First-principles data

HSE06 predicts that chalcopyrite CuBSe2 has a valence band complexity factor Nv*K* from HSE06 of 1.0, a minimum effective mass of holes over all directions at the HSE06 level of 0.39 m0, a largest eigenvalue of the HSE06 hole effective mass tensor of 0.65 m0, a HSE06 minimum direct VB1–VB2 splitting near the VBM of 0.25 eV, an assured p-type complexity factor at the HSE06 level of 1.0 and an assured m*_DOS,h (HSE06) of 0.52 m0.
HSE06 predicts that Cu2ZnGeTe2S2 (C2) has a valence band complexity factor Nv*K* from HSE06 of 0.9, a minimum effective mass of holes over all directions at the HSE06 level of 0.62 m0, a largest eigenvalue of the HSE06 hole effective mass tensor of 0.80 m0, a HSE06 minimum direct VB1–VB2 splitting near the VBM of 0.04 eV, an assured p-type complexity factor at the HSE06 level of 0.9 and an assured m*_DOS,h (HSE06) of 0.63 m0.
HSE06 predicts that CuHg2BSe4 (I-4) has a valence band complexity factor Nv*K* from HSE06 of 0.6, a minimum effective mass of holes over all directions at the HSE06 level of 0.62 m0, a largest eigenvalue of the HSE06 hole effective mass tensor of 0.70 m0, a HSE06 minimum direct VB1–VB2 splitting near the VBM of 0.08 eV, an assured p-type complexity factor at the HSE06 level of 0.6 and an assured m*_DOS,h (HSE06) of 0.45 m0.
HSE06 gives Ba2YAlTe5 (Cmc21) a valence band complexity factor Nv*K* from HSE06 of 0.9, a minimum effective mass of holes over all directions at the HSE06 level of 0.32 m0, a largest eigenvalue of the HSE06 hole effective mass tensor of 0.95 m0, a HSE06 minimum direct VB1–VB2 splitting near the VBM of 0.06 eV, an assured p-type complexity factor at the HSE06 level of 0.9 and an assured m*_DOS,h (HSE06) of 0.52 m0.
HSE06 predicts that ZnGaPS (R3m) has a valence band complexity factor Nv*K* from HSE06 of 1.3, a minimum effective mass of holes over all directions at the HSE06 level of 0.39 m0, a largest eigenvalue of the HSE06 hole effective mass tensor of 2.04 m0, a HSE06 minimum direct VB1–VB2 splitting near the VBM of 0.06 eV, an assured p-type complexity factor at the HSE06 level of 1.3 and an assured m*_DOS,h (HSE06) of 0.63 m0.
HSE06 gives AgCdInS3 (Cm) a valence band complexity factor Nv*K* from HSE06 of 6.5, a minimum effective mass of holes over all directions at the HSE06 level of 0.31 m0, a HSE06 minimum direct VB1–VB2 splitting near the VBM of 0.34 eV, an assured p-type complexity factor at the HSE06 level of 4.9 and an assured m*_DOS,h (HSE06) of 2.03 m0.
HSE06 gives orthorhombic LuAlO3 a valence band complexity factor Nv*K* from HSE06 of 0.9, a minimum effective mass of holes over all directions at the HSE06 level of 1.47 m0, a largest eigenvalue of the HSE06 hole effective mass tensor of 3.65 m0, a HSE06 minimum direct VB1–VB2 splitting near the VBM of 0.05 eV, an assured p-type complexity factor at the HSE06 level of 0.9 and an assured m*_DOS,h (HSE06) of 2.08 m0.
HSE06 gives TbMoB4 (Pbam) (remark: without spin-orbit coupling) a valence band complexity factor Nv*K* from HSE06 of 3.4, a minimum effective mass of holes over all directions at the HSE06 level of 0.26 m0, a largest eigenvalue of the HSE06 hole effective mass tensor of 1.78 m0, a HSE06 minimum direct VB1–VB2 splitting near the VBM of 0.00 eV, an assured p-type complexity factor at the HSE06 level of 3.4 and an assured m*_DOS,h (HSE06) of 1.10 m0.
HSE06 predicts that BiGaTe (Pnma) has a valence band complexity factor Nv*K* from HSE06 of 3.6, a minimum effective mass of holes over all directions at the HSE06 level of 0.12 m0, a largest eigenvalue of the HSE06 hole effective mass tensor of 0.96 m0, a HSE06 minimum direct VB1–VB2 splitting near the VBM of 0.09 eV, an assured p-type complexity factor at the HSE06 level of 3.6 and an assured m*_DOS,h (HSE06) of 0.65 m0.
HSE06 predicts that Cu2MgSiSe4 (Pmn21) has a valence band complexity factor Nv*K* from HSE06 of 1.2, a minimum effective mass of holes over all directions at the HSE06 level of 0.36 m0, a largest eigenvalue of the HSE06 hole effective mass tensor of 1.80 m0, a HSE06 minimum direct VB1–VB2 splitting near the VBM of 0.13 eV, an assured p-type complexity factor at the HSE06 level of 1.2 and an assured m*_DOS,h (HSE06) of 0.87 m0.
HSE06 predicts that In2SnTe (I-42d) has a valence band complexity factor Nv*K* from HSE06 of 1.6, a minimum effective mass of holes over all directions at the HSE06 level of 0.45 m0, a largest eigenvalue of the HSE06 hole effective mass tensor of 0.45 m0, a HSE06 minimum direct VB1–VB2 splitting near the VBM of 0.01 eV, an assured p-type complexity factor at the HSE06 level of 1.6 and an assured m*_DOS,h (HSE06) of 0.61 m0.
HSE06 gives HgZn2S3 (Cc) a valence band complexity factor Nv*K* from HSE06 of 1.8, a minimum effective mass of holes over all directions at the HSE06 level of 0.56 m0, a largest eigenvalue of the HSE06 hole effective mass tensor of 1.29 m0, a HSE06 minimum direct VB1–VB2 splitting near the VBM of 0.02 eV, an assured p-type complexity factor at the HSE06 level of 1.8 and an assured m*_DOS,h (HSE06) of 1.25 m0.
HSE06 gives Sc2Ti2O7 (C2/m) a valence band complexity factor Nv*K* from HSE06 of 4.6, a minimum effective mass of holes over all directions at the HSE06 level of 0.80 m0, a largest eigenvalue of the HSE06 hole effective mass tensor of 4.76 m0, a HSE06 minimum direct VB1–VB2 splitting near the VBM of 0.16 eV, an assured p-type complexity factor at the HSE06 level of 1.4 and an assured m*_DOS,h (HSE06) of 1.96 m0.
HSE06 gives GaAl2Sb3 (Cc) a valence band complexity factor Nv*K* from HSE06 of 1.7, a minimum effective mass of holes over all directions at the HSE06 level of 0.33 m0, a largest eigenvalue of the HSE06 hole effective mass tensor of 0.37 m0, a HSE06 minimum direct VB1–VB2 splitting near the VBM of 0.01 eV, an assured p-type complexity factor at the HSE06 level of 1.7 and an assured m*_DOS,h (HSE06) of 0.49 m0.
HSE06 predicts that chalcopyrite BeGeP2 has a valence band complexity factor Nv*K* from HSE06 of 1.7, a minimum effective mass of holes over all directions at the HSE06 level of 0.43 m0, a largest eigenvalue of the HSE06 hole effective mass tensor of 0.47 m0, a HSE06 minimum direct VB1–VB2 splitting near the VBM of 0.02 eV, an assured p-type complexity factor at the HSE06 level of 1.7 and an assured m*_DOS,h (HSE06) of 0.63 m0.
HSE06 predicts that ordered Mg0.25Hg0.5Cd0.25Se (I-42m) has a valence band complexity factor Nv*K* from HSE06 of 1.1, a minimum effective mass of holes over all directions at the HSE06 level of 0.75 m0, a largest eigenvalue of the HSE06 hole effective mass tensor of 0.86 m0, a HSE06 minimum direct VB1–VB2 splitting near the VBM of 0.03 eV, an assured p-type complexity factor at the HSE06 level of 1.1 and an assured m*_DOS,h (HSE06) of 0.81 m0.
HSE06 gives CdP4 (P21/c) a valence band complexity factor Nv*K* from HSE06 of 1.2, a minimum effective mass of holes over all directions at the HSE06 level of 0.15 m0, a largest eigenvalue of the HSE06 hole effective mass tensor of 0.74 m0, a HSE06 minimum direct VB1–VB2 splitting near the VBM of 0.60 eV, an assured p-type complexity factor at the HSE06 level of 1.2 and an assured m*_DOS,h (HSE06) of 0.30 m0.
HSE06 predicts that CuPtSbS3 (P212121) has a valence band complexity factor Nv*K* from HSE06 of 1.6, a minimum effective mass of holes over all directions at the HSE06 level of 0.85 m0, a largest eigenvalue of the HSE06 hole effective mass tensor of 1.52 m0, a HSE06 minimum direct VB1–VB2 splitting near the VBM of 0.07 eV, an assured p-type complexity factor at the HSE06 level of 1.2 and an assured m*_DOS,h (HSE06) of 1.18 m0.
HSE06 gives ZB GaAs a valence band complexity factor Nv*K* from HSE06 of 1.9, a minimum effective mass of holes over all directions at the HSE06 level of 0.38 m0, a largest eigenvalue of the HSE06 hole effective mass tensor of 0.38 m0, a HSE06 minimum direct VB1–VB2 splitting near the VBM of 0.00 eV, an assured p-type complexity factor at the HSE06 level of 1.9 and an assured m*_DOS,h (HSE06) of 0.60 m0.
HSE06 gives chalcopyrite BeSnAs2 a valence band complexity factor Nv*K* from HSE06 of 0.9, a minimum effective mass of holes over all directions at the HSE06 level of 0.30 m0, a largest eigenvalue of the HSE06 hole effective mass tensor of 0.39 m0, a HSE06 minimum direct VB1–VB2 splitting near the VBM of 0.07 eV, an assured p-type complexity factor at the HSE06 level of 0.9 and an assured m*_DOS,h (HSE06) of 0.29 m0.
HSE06 gives AgCuS (Cmcm) a valence band complexity factor Nv*K* from HSE06 of 1.4, a minimum effective mass of holes over all directions at the HSE06 level of 0.29 m0, a largest eigenvalue of the HSE06 hole effective mass tensor of 1.95 m0, a HSE06 minimum direct VB1–VB2 splitting near the VBM of 0.12 eV, an assured p-type complexity factor at the HSE06 level of 1.4 and an assured m*_DOS,h (HSE06) of 0.73 m0.
HSE06 predicts that Ag4CdGe2S7 (Cc) has a valence band complexity factor Nv*K* from HSE06 of 1.9, a minimum effective mass of holes over all directions at the HSE06 level of 1.29 m0, a largest eigenvalue of the HSE06 hole effective mass tensor of 7.48 m0, a HSE06 minimum direct VB1–VB2 splitting near the VBM of 0.02 eV, an assured p-type complexity factor at the HSE06 level of 1.1 and an assured m*_DOS,h (HSE06) of 2.64 m0.
HSE06 gives Ag2BeSiS4 (I-4) a valence band complexity factor Nv*K* from HSE06 of 3.2, a minimum effective mass of holes over all directions at the HSE06 level of 0.97 m0, a largest eigenvalue of the HSE06 hole effective mass tensor of 1.95 m0, a HSE06 minimum direct VB1–VB2 splitting near the VBM of 0.26 eV, an assured p-type complexity factor at the HSE06 level of 3.2 and an assured m*_DOS,h (HSE06) of 2.53 m0.
HSE06 gives CdAsP (Pna21) a valence band complexity factor Nv*K* from HSE06 of 7.2, a minimum effective mass of holes over all directions at the HSE06 level of 0.53 m0, a largest eigenvalue of the HSE06 hole effective mass tensor of 1.02 m0, a HSE06 minimum direct VB1–VB2 splitting near the VBM of 0.04 eV, an assured p-type complexity factor at the HSE06 level of 1.3 and an assured m*_DOS,h (HSE06) of 0.92 m0.
HSE06 gives FeSbS (P21/c) a valence band complexity factor Nv*K* from HSE06 of 2.4, a minimum effective mass of holes over all directions at the HSE06 level of 0.41 m0, a largest eigenvalue of the HSE06 hole effective mass tensor of 1.34 m0, a HSE06 minimum direct VB1–VB2 splitting near the VBM of 0.01 eV, an assured p-type complexity factor at the HSE06 level of 1.9 and an assured m*_DOS,h (HSE06) of 1.10 m0.
HSE06 predicts that Ga2SiTe (I-42d) has a valence band complexity factor Nv*K* from HSE06 of 0.8, a minimum effective mass of holes over all directions at the HSE06 level of 0.33 m0, a largest eigenvalue of the HSE06 hole effective mass tensor of 0.43 m0, a HSE06 minimum direct VB1–VB2 splitting near the VBM of 0.07 eV, an assured p-type complexity factor at the HSE06 level of 0.8 and an assured m*_DOS,h (HSE06) of 0.31 m0.
HSE06 gives ordered Hg0.2Zn0.8Se (I-4) a valence band complexity factor Nv*K* from HSE06 of 1.9, a minimum effective mass of holes over all directions at the HSE06 level of 0.63 m0, a largest eigenvalue of the HSE06 hole effective mass tensor of 0.64 m0, a HSE06 minimum direct VB1–VB2 splitting near the VBM of 0.00 eV, an assured p-type complexity factor at the HSE06 level of 1.9 and an assured m*_DOS,h (HSE06) of 0.97 m0.
HSE06 predicts that Ba3Ag2S4 (C2/m) has a valence band complexity factor Nv*K* from HSE06 of 2.7, a minimum effective mass of holes over all directions at the HSE06 level of 0.54 m0, a largest eigenvalue of the HSE06 hole effective mass tensor of 6.94 m0, a HSE06 minimum direct VB1–VB2 splitting near the VBM of 0.04 eV, an assured p-type complexity factor at the HSE06 level of 2.7 and an assured m*_DOS,h (HSE06) of 2.30 m0.
HSE06 gives ZnBeSi2N4 (I-4) a valence band complexity factor Nv*K* from HSE06 of 3.4, a minimum effective mass of holes over all directions at the HSE06 level of 1.57 m0, a largest eigenvalue of the HSE06 hole effective mass tensor of 16.89 m0, a HSE06 minimum direct VB1–VB2 splitting near the VBM of 0.14 eV, an assured p-type complexity factor at the HSE06 level of 3.0 and an assured m*_DOS,h (HSE06) of 4.16 m0.
HSE06 predicts that Ag2Ga2Te3Se (C2) has a valence band complexity factor Nv*K* from HSE06 of 0.9, a minimum effective mass of holes over all directions at the HSE06 level of 0.25 m0, a largest eigenvalue of the HSE06 hole effective mass tensor of 0.59 m0, a HSE06 minimum direct VB1–VB2 splitting near the VBM of 0.12 eV, an assured p-type complexity factor at the HSE06 level of 0.9 and an assured m*_DOS,h (HSE06) of 0.36 m0.
HSE06 gives CdBeS2 (Pna21) a valence band complexity factor Nv*K* from HSE06 of 1.1, a minimum effective mass of holes over all directions at the HSE06 level of 0.68 m0, a largest eigenvalue of the HSE06 hole effective mass tensor of 1.68 m0, a HSE06 minimum direct VB1–VB2 splitting near the VBM of 0.03 eV, an assured p-type complexity factor at the HSE06 level of 1.1 and an assured m*_DOS,h (HSE06) of 1.08 m0.
HSE06 predicts that Ag2CdSnTe4 (I-42m) has a valence band complexity factor Nv*K* from HSE06 of 0.8, a minimum effective mass of holes over all directions at the HSE06 level of 0.44 m0, a largest eigenvalue of the HSE06 hole effective mass tensor of 0.48 m0, a HSE06 minimum direct VB1–VB2 splitting near the VBM of 0.06 eV, an assured p-type complexity factor at the HSE06 level of 0.8 and an assured m*_DOS,h (HSE06) of 0.38 m0.